At the r2SCAN+rVV10 level, the reaction [C4H9S]* + Hf(NMe2)4 → NMe2* + [C4H9S]Hf(NMe2)3 (Hf(NMe2)4 = tetrakis(dimethylamido)hafnium) at a full inhibitor layer of butanethiol (bound by BuSH → C4H9S* + ½ H2; 5.3 per nm²), less one molecule per cell, on W(110), with half a layer of O in threefold hollows (2×1) (1.70 nm² cell) (remark: not checked against measurements; from a constrained structure, not a true saddle; the reference layer relaxed to a lower form) shows a transition-state energy referenced to the reactants at infinite separation of 2.21 eV and a transition-state energy relative to the adsorbed state of 2.87 eV.